hydrogen-terminated germanium (110) with one Ge-H bond per top-layer atom, etch step (*Ge)(*GeH)2Ge(CH3) + HF(g) → (*Ge)(*GeH)GeF(CH3) + *GeH2 (HF breaking the Ge-Ge chain bond), 1.36 nm² cell
functional: rev-vdW-DF2//r²SCAN+rVV10
remark: not checked against measurements
initial-state adsorption energy E_ad (negative for binding): -0.19 eV
relative energy of the product (separated reactants = 0): 0.78 eV

α-cristobalite SiO2(101) with 4.9 NH2 per nm², etch step (*O)3Si(NH2) + HF(g) → (*O)2SiF(NH2) + *OH (HF breaking the Si-O back bond, with a neighbouring group of the surface as the proton's relay), 1.63 nm² cell
functional: HSE06-D3(BJ)//r²SCAN+rVV10 with a ωB97M-V cluster correction
remark: not checked against measurements; the surface is metastable, as it has a lower form
initial-state adsorption energy E_ad (negative for binding): -0.70 eV
relative energy of the product (separated reactants = 0): -0.23 eV

hydrogen-terminated silicon (110) with one Si-H bond per top-layer atom, etch step (*Si)(*SiH)2Si(CH3) + HCl(g) → (*Si)(*SiH)SiCl(CH3) + *SiH2 (HCl breaking the Si-Si chain bond), 1.25 nm² cell
functional: r²SCAN+rVV10
remark: not checked against measurements
initial-state adsorption energy E_ad (negative for binding): -0.16 eV
relative energy of the product (separated reactants = 0): 1.23 eV
reaction energy from separated reactants to product at the most favorable site found: 0.82 eV

amorphous Si3N4 with 4.3 × 10¹⁴ F/cm² and 4.3 × 10¹⁴ NH/cm², etch step (*N)2(*NH)SiF + HF(g) → (*N)2SiF2···*NH2 (HF adding across the Si-N back bond (to *NH)), at the Si that starts bonded to F at 1.59, N at 1.69, N at 1.80 and N at 1.84 Å, 1.16 nm² cell
functional: HSE06-D3(BJ)//r²SCAN+rVV10
remark: not checked against measurements; one patch of a glass that a learned potential made; one site of one small amorphous model; the surface is metastable, as it has a lower form
initial-state adsorption energy E_ad (negative for binding): -0.47 eV